Simulation summary

N on O's site in Sr2MgTeO6 (space group C2/m) (site 8j at 0.02 0.26 0.28, in the growth that favours it most) was studied in r2SCAN with HSE06 band edges, where its formation energy with Fermi level at valence band top (charge +1) equals 2.38 eV, its formation energy with Fermi level at valence band top (charge 0) equals 3.76 eV and its formation energy with Fermi level at valence band top (charge -1) equals 6.13 eV.
An O vacancy defect in tetragonal Y4Si2O7S3 (space group I41/amd, tetragonal) (Wyckoff position 32i (0.12, 0.11, 0.04), at the chemical potential limit that most favours the defect) was studied in r2SCAN with HSE06 band edges (remark: further charges may be stable), where its formation energy with Fermi level at valence band top (charge +2) equals -1.88 eV, its formation energy with Fermi level at valence band top (charge +1) equals 0.09 eV and its formation energy with Fermi level at valence band top (charge 0) equals 1.16 eV.
A H interstitial in orthorhombic SrLaGa3O7 (space group Cmm2, orthorhombic) (at the allowed chemical potentials that minimize its formation energy) was studied in r2SCAN with HSE06 band edges, where its formation energy with Fermi level at valence band top (charge +1) equals -2.25 eV and its formation energy with Fermi level at valence band top (charge -1) equals 5.13 eV.
Li vacancy in Li2GeO3 (space group Cmc21) (in the growth that favours it most) was studied in r2SCAN with HSE06 band edges (remark: further charges may be stable), where its formation energy with Fermi level at valence band top (charge +1) equals 2.20 eV, its formation energy with Fermi level at valence band top (charge 0) equals 2.13 eV and its formation energy with Fermi level at valence band top (charge -1) equals 4.29 eV.
Al substituting for Ge in rutile germanium oxide (space group P42/mnm, tetragonal) (at the allowed chemical potentials that minimize its formation energy) was studied in r2SCAN with HSE06 band edges (remark: further charges may be stable), where its formation energy with Fermi level at valence band top (charge +1) equals 2.49 eV, its formation energy with Fermi level at valence band top (charge 0) equals 1.50 eV and its formation energy with Fermi level at valence band top (charge -1) equals 2.19 eV.
Within r2SCAN with HSE06 band edges, a N vacancy defect in monoclinic hafnium(IV) nitride (Hf3N4) (space group C2/m, monoclinic) (Wyckoff position 4i (0.15, 0, 0.34), at the chemical potential limit that most favours the defect) (remark: further charges may be stable) is found to have a formation energy with Fermi level at valence band top (charge +3) of -2.91 eV and a formation energy with Fermi level at valence band top (charge +2) of -1.69 eV.
An In antisite on the Cu site in CuAu-ordered copper indium sulfide (space group P-4m2, tetragonal) (at the allowed chemical potentials that minimize its formation energy) was studied in r2SCAN with HSE06 band edges (remark: further charges may be stable), where its formation energy with Fermi level at valence band top (charge +2) equals -0.71 eV, its formation energy with Fermi level at valence band top (charge +1) equals 0.37 eV and its formation energy with Fermi level at valence band top (charge 0) equals 1.48 eV.
Cl on O's site in Na4GeO4 (space group P-1) (site 2i at 0.35 0.85 0.93, in the growth that favours it most) was studied in r2SCAN with HSE06 band edges, where its formation energy with Fermi level at valence band top (charge +1) equals -1.11 eV and its formation energy with Fermi level at valence band top (charge -1) equals 6.24 eV.
Within r2SCAN with HSE06 band edges, a Hg antisite on the Mg site in trigonal MgHgS2 (space group P3m1, trigonal) (at the allowed chemical potentials that minimize its formation energy) is found to have a formation energy with Fermi level at valence band top (charge +4) of -0.07 eV, a formation energy with Fermi level at valence band top (charge +3) of 0.71 eV, a formation energy with Fermi level at valence band top (charge +2) of 0.14 eV and a formation energy with Fermi level at valence band top (charge 0) of 0.04 eV.
Tb substituting for Th in orthorhombic BaThBr6 (space group Pmma, orthorhombic) (at the allowed chemical potentials that minimize its formation energy) was studied in r2SCAN+rVV10 with HSE06 band edges (remark: further charges may be stable), where its formation energy with Fermi level at valence band top (charge 0) equals 1.61 eV and its formation energy with Fermi level at valence band top (charge -1) equals 2.58 eV.
Within r2SCAN+rVV10 with HSE06 band edges, Cd vacancy in CdSc2Se4 (space group Fd-3m) (in the growth that favours it most) (remark: further charges may be stable) is found to have a formation energy with Fermi level at valence band top (charge +2) of 1.49 eV, a formation energy with Fermi level at valence band top (charge +1) of 2.54 eV and a formation energy with Fermi level at valence band top (charge -2) of 2.39 eV.
A Cd antisite on the Te site in cubic MgCd7Te8 (space group F-43m, cubic) (at (0.62, 0.62, 0.62), Wyckoff 16e, for the growth condition that minimizes the defect's E_f) was studied in r2SCAN+rVV10 with HSE06 band edges, where its formation energy with Fermi level at valence band top (charge +2) equals 0.22 eV, its formation energy with Fermi level at valence band top (charge +1) equals 1.17 eV, its formation energy with Fermi level at valence band top (charge 0) equals 2.15 eV, its formation energy with Fermi level at valence band top (charge -1) equals 3.75 eV and its formation energy with Fermi level at valence band top (charge -2) equals 5.77 eV.